First-principles data

crystal & symmetry & case & functional & remark & result & expt. \\
\hline
MgCa$_3$O$_4$ (magnesium calcium oxide) & Pmmm & - & r²SCAN & - & volume per atom 12.8 Å³/atom & - \\
SiGe & Pmma & - & LDA & - & formation energy 0.01 eV/atom & - \\
Fe-Co-Mn compound Fe$_3$CoMn$_2$ & P4/mmm & - & HSE06 & doubtful: the cell isn't fully relaxed & computed band gap 0.00 eV & - \\
V-Mo-Cr compound V$_2$MoCr & F-43m & (001) plane strained biaxially by +3% & PET-OMat-S (machine-learned potential) & - & volume per atom 13.9 Å³/atom & - \\
Ti2Ni2Pd & C2/m & - & r²SCAN & doubtful: it relaxed to a cell whose proportions differ from the given one's by over 8% & formation energy -0.41 eV/atom & - \\
LaHgSbO & P4/nmm & - & r2SCAN+rVV10 & - & DOS within ~0.2 eV of E$_F$ 0.062 states/eV per atom & - \\
InGaSe$_3$ (indium gallium selenide) & Cc & - & PBEsol & - & formation energy -0.52 eV/atom & - \\
NbTaCN & P-6m2 & - & MS1 & - & computed band gap 0.00 eV & - \\
BaAuSi & P63/mmc & - & HSE06 & - & volume per atom 27.3 Å³/atom & - \\
Ga$_2$In$_3$AsSb$_4$ & R3m & uniaxially strained by -2.25% along [0001] & HISS+SOC & - & computed band gap 0.28 eV & - \\
Ga$_3$InPAs$_3$ & Pmm2 & - & HSE06 & - & computed band gap 1.24 eV & - \\
Nb$_2$PdSi$_2$ (niobium palladium silicide) & Immm & uniaxially strained by -0.75% along [100] & r2SCAN+rVV10 & - & volume per atom 15.1 Å³/atom & - \\
anatase-type ZrO2 & I41/amd & - & PBEsol & - & total (electronic + ionic) dielectric constant 15.6 & ZrO2 (phase not stated): static permittivity 25 (gate dielectric) \\
Ti$_3$TaC$_2$N$_2$ & P3m1 & same cell size and shape as TaMo$_3$C$_2$N$_2$ & HSE06 & - & DOS within ~0.2 eV of E$_F$ 0.373 states/eV per atom & - \\
Mo$_2$O$_2$IBr$_3$ & P1 & - & HISS & doubtful & net magnetization 0.25 μB/atom & - \\
CoFeMn$_2$Ba$_2$P$_4$ & C222 & under an applied pressure of 3 GPa & PBEsol+DMFT & - & highest long-lived on-site d-electron moment in the paramagnetic (PM) phase 0.613 μB; largest instantaneous d-shell moment m$_{inst}$ 2.026 μB; effective mass enhancement 1.519 & - \\
InGa$_4$P$_5$ (indium gallium phosphide) & R3m & uniaxially strained by -1% along [0001] & r²SCAN & - & volume per atom 21.2 Å³/atom & - \\
Ba$_2$LaNbO$_6$ (barium lanthanum niobium oxide) & R-3 & (0001) plane strained biaxially by +0.8% & HSE06 & - & computed band gap 4.64 eV & - \\
Al$_3$GaN$_3$As & P3m1 & (0001) plane strained biaxially by -2.4% & PBEsol & without LO-TO splitting & highest-frequency Γ mode without LO–TO splitting 708 cm^-1 & - \\
Hf$_3$ZrS$_8$ (hafnium zirconium sulfide) & P2/m & - & HSE06 & - & computed band gap 1.33 eV & - \\
La2SeF2Cl2 & R-3m & +1.2% uniaxial strain along [1-100] & optB88-vdW & - & computed minimum vertical band gap 2.599 eV & - \\
MgZn2Hg2Te5 & Imm2 & - & HSE06 & - & computed band gap 1.26 eV & - \\
InCu2Sn4 & R-3m & - & SevenNet-0 (machine-learned potential) & without LO-TO splitting & highest-frequency Γ mode without LO–TO splitting 134 cm^-1 & - \\
CsCl3 & R-3m & - & PBEsol & - & direction-averaged hole mass m$_h$ (harmonic mean) 3.935 m₀; G$_{Hill}$ 5.73 GPa; modulus of elasticity (Hill average) 14.84 GPa; elastic tensor component C$_{11}$ 22.12 GPa; elastic tensor component C$_{12}$ 9.05 GPa & - \\
Pd-Rh-In compound PdRhIn$_2$ & Fm-3m & - & PBEsol & - & formation energy -0.45 eV/atom & - \\
Na$_2$InGaS$_4$ (sodium indium gallium sulfide) & I-4 & - & HISS & - & computed band gap 3.87 eV & - \\
B$_2$NP & P-4m2 & (110) plane strained biaxially by +3% & GW (G0W0@r2SCAN) & - & computed band gap 1.92 eV & - \\
SrMgAg5 & I-4m2 & -0.75% uniaxial strain along [001] & r²SCAN & - & volume per atom 20.6 Å³/atom & - \\
W$_2$NbSb (tungsten niobium antimonide) & P4$_2$/mmc & - & r²SCAN & - & room-temperature resistivity 20.9 μΩ-cm & - \\
Ba-Mg-Pd-Zn compound BaMgPd$_2$Zn$_2$ & P-3m1 & - & r²SCAN & - & minimum optical phonon frequency ω$_{min}$ at the Γ point (imaginary modes negative) 59.88 cm^-1 & - \\
strontium digermanide (SrGe$_2$) & I4$_1$/amd & - & HSEsol & - & computed band gap 0.00 eV & - \\
Pt-Au compound Pt$_3$Au$_2$ & R-3m & - & r²SCAN & - & minimum optical phonon frequency ω$_{min}$ at the Γ point (imaginary modes negative) 30.67 cm^-1 & - \\